With LDA, we obtain for MAX-phase niobium gallium carbide (-1.5% biaxial strain in the (0001) plane) a D(E) averaged from about 0.2 eV below to about 0.2 eV above E_F of 0.424 states/eV per atom.
Calculations on intermetallic Ti3TaSn2 [P-3m1, #164] with r²SCAN yield a unit cell dimension a of 4.689 Å, a unit-cell edge length c of 5.710 Å, a ρ of 8.584 g/cm³ and an average nearest-neighbor distance of 2.782 Å.
Calculations on Cd2Zn3S4Se [I-4m2, #119] with r²SCAN yield an atomic volume of 22 Å3/atom.
With r²SCAN+D4, we obtain for Hg2ZnSSe2 [Cm, #8] an atomic volume of 25 Å3/atom.
With SCAN, we obtain for Ag2InGaS4 [I-4] (remark: doubtful: it includes the strain energy of another functional's geometry) an E_form of -0.6 eV per atom.
With CHGNet 0.3.0 (machine-learned potential), we obtain for CrTiSi3C5 [P3m1, #156] (+1% biaxial strain in the (0001) plane) an elastic strain energy of 1.375 meV per atom and an average in-plane normal stress (+ tensile, − compressive) of 2.062 GPa.
Calculations on WMo3SSe7 [P3m1, #156] (at 6 GPa) with r²SCAN+D3(BJ) yield a softest optical mode frequency at q = 0 (negative if unstable) of 27.57 1/cm.
Calculations on KLi2LaP2 (potassium lithium lanthanum phosphide) [P-3m1, #164] with GGA-PBEsol yield an atomic volume of 22 Å3/atom.